DFT results

linear response in r2SCAN predicts that Zr₆TiN₆H₂ in R3̄m, no. 166 has a λ of 0.32.
Boltzmann equation in r2SCAN, with Sc's mass set to 88.9 gives ScGaO3 in P63cm (temperature: 300, mass of: Sc, mass: 88.9) a Tr(κph)/3 at T = 300 K from the phonon Boltzmann equation at the r2SCAN level, with one atomic species assigned a different mass of 11.53 W/mK, a lattice thermal conductivity along the most conductive direction at 300 K (BTE, r2SCAN, atomic mass of one element changed) of 12.44 W/mK, a r2SCAN BTE phonon thermal conductivity κph in the direction of poorest heat conduction at 300 K, with one element assigned a different mass of 11.08 W/mK, a κ_lat anisotropy ratio (max/min) at 300 K from the r2SCAN phonon BTE with mass substitution on a single element of 1.12, a κ_lat (avg., isotopically pure, 300 K, r2SCAN-BTE, mass of one element modified) of 11.67 W/mK and a mean relative phonon linewidth at 300 K (BTE, r2SCAN, one element's mass changed) of 2.13 %.
Boltzmann equation in the hybrid HSE06 gives Sc2ZrO5 in Cmcm (temperature: 300) a mean phonon thermal conductivity at 300 K from Boltzmann transport with the HSE06 hybrid functional of 13.35 W/mK, a HSE06 Boltzmann-transport lattice thermal conductivity κl along the poorest-conducting direction at 300 K of 11.11 W/mK, a κL,max/κL,min at 300 K (HSE06, BTE) of 1.34, a mean frequency-normalised phonon linewidth at 300 K from HSE06 Boltzmann transport of 1.56 % and a relative coherence contribution to the lattice thermal conductivity at 300 K (BTE, HSE06) of 3.62 %.
HSE06 predicts that thorium(IV) silicate in I4₁/a, no. 88 has a calculated Eg^dir of 6.84 eV.
r2SCAN gives the (111) surface plane of ThHfZr₄Ge₂O₁₆ in P2, no. 3 a surface energy of 1.40 J/m2.
r2SCAN predicts that Ta₂Os₃IrZn₂ in P4̄m2, no. 115 has a net magnetic moment μ of 0.00 Bohr magnetons per atom.
r2SCAN gives GeBrCl in P3m1, no. 156 a net magnetic moment μ of 0.00 Bohr magnetons per atom.
r2SCAN predicts that LiLuPt₃Be₁₃ in P3m1, no. 156 has a bulk modulus B0 of 146 GPa.
r2SCAN+rVV10 predicts that triberyllium diphosphide in P2₁3, no. 198 has a volumetric mass density of 2.22 g/cm3 and a cohesive energy of 3.91 eV atom⁻¹. Experiment gives Be3P2 (cubic, Ia-3) a density of 2.24 g/cm³ (298 K).
r2SCAN+rVV10 gives Na4OI2 in I4/mmm a volumetric mass density of 3.58 g/cm3, a formation energy with respect to competing phases of -6 meV/atom and a cohesive energy of 2.93 eV atom⁻¹.
r2SCAN gives PdIBr in P41212 a volumetric mass density of 5.59 g/cm3, a formation energy with respect to competing phases of -3 meV/atom and a cohesive energy of 2.59 eV atom⁻¹.
r2SCAN+U predicts that Fe2F5 in P-1 has an atomic volume of 14.7 A^3/atom.
r2SCAN gives the (110) surface plane of calcium dioxide in Immm, no. 71 a VBM depth below vacuum of 4.73 eV.
r2SCAN+U+rVV10 predicts that Cu₂AlO₃ in Pmmn, no. 59 has a volumetric mass density of 5.23 g/cm3 and a formation energy with respect to competing phases of 237 meV/atom.
HSE06 gives Sr₂BC₃O₅N₃ in R3, no. 146 a net magnetic moment μ of 0.00 Bohr magnetons per atom.
r2SCAN gives YGaH in Cmcm a bulk modulus B0 of 78 GPa.
r2SCAN with the gap of HSE06, with independent particles predicts that Mg₅Si₂N₆ in C222, no. 21 has a highest principal refractive index n_max (λ → ∞) of 2.12 and an E0 (Wemple-DiDomenico model) of 8.0 eV.
r2SCAN+rVV10 predicts that PaAsSe in P4/nmm, no. 129 has an elastic shear modulus of 54 GPa and a modulus of elasticity in tension of 135 GPa.
a learned potential, harmonic, on a structure that the potential relaxed and DFT didn't gives TlCaF₃ in Imma, no. 74 a lowest Γ-point optical phonon frequency from a machine-learned potential (negative if imaginary) of 18 1/cm, a ML-potential frequency of the top Gamma-point phonon excluding the LO shift of 452 1/cm, a phonon ω_min over cell-doubling q (ML potential, < 0 if imaginary) of -9 1/cm, a largest imaginary phonon frequency from a machine-learning potential (given as negative, 0 if none) of -15 1/cm and a highest phonon frequency from a machine-learned interatomic potential of 484 1/cm.
r2SCAN+rVV10, from the Fermi surface predicts that CuZn₂Ga in Pmm2, no. 25 has an average unscreened plasma frequency of 7.94 eV.
r2SCAN predicts that LiPdGa2 in Fm-3m has an electron-phonon resistivity at 300 K of 10.7 uOhm cm.
r2SCAN predicts that LiLu₂CH₃ in P6₃/mmc, no. 194 has a ΔEf of -0.59 eV atom⁻¹.
r2SCAN predicts that LiVRuSi in P4/nmm, no. 129 has a bulk modulus B0 of 123 GPa.
r2SCAN gives Ti₃NbN₄ in Pm3̄m, no. 221 a r2SCAN square-wire resistivity ρ (w = 8 nm, T = 300 K, any SOC correction included) of 30.2 uOhm cm, an electron Drude lifetime τD at T = 300 K from r2SCAN, with spin–orbit correction if any of 2.7 fs, a ρph(77 K) from Ziman's formula (r2SCAN, with any SOC correction) of 3.21 uOhm cm, a Drude plasma frequency from r2SCAN, SOC-corrected where applicable of 8.38 eV, a r2SCAN phonon-limited temperature coefficient of resistivity α at 300 K with any correction for spin-orbit coupling of 0.391 % per K and a r2SCAN electrical resistivity anisotropy ratio (max/min, including any SOC correction) of 1.00.
r2SCAN+U gives Pb4HfMo3O15 in P21 a bulk modulus B0 of 40 GPa.
r2SCAN, for the best-conducting or the mean polarisation gives Sr₄Ta₃VO₁₂ in C2/m, no. 12 (remark: above a zero of ε1 at 0.75 eV that is too damped to count) a lowest plasmon resonance energy (max-conductivity or avg. polarization) of 13.04 eV.
r2SCAN+rVV10 gives HfAs₂S₂ in R3̄m, no. 166 a calculated electronic band gap of 0.08 eV.
r2SCAN predicts that SrZn₂Sb₂ in Pnma, no. 62 (temperature: 300, carriers: electrons, doping: 19) has an AMSET peak σS² along the most favourable axis divided by σS² along the least favourable axis at equal n-type doping and 300 K of 3.6, a peak n-type ZT at 300 K with an assumed lattice thermal conductivity of 0.46, a deformation potential constant E1 for electrons of 5.4 eV and a high-frequency dielectric constant ε∞ used in the AMSET calculation of 15.4.
PBEsol predicts that the (201) surface of Ta6AlSn in Pm-3 has a surface energy of 2.34 J/m2.
r2SCAN predicts that CaLa₂Th(BO₃)₄ in P1̄, no. 2 has a bulk modulus B0 of 105 GPa.
r2SCAN predicts that the (110) surface plane of ZnGa₂SnN₄ in P4̄2m, no. 111 has a surface energy of 1.84 J/m2.
the bands' velocities (r2SCAN, with PBEsol's spin-orbit correction) predicts that Sc₃BiSb₂ in P6₃/mmc, no. 194 has a r2SCAN plasma frequency of 2.24 eV.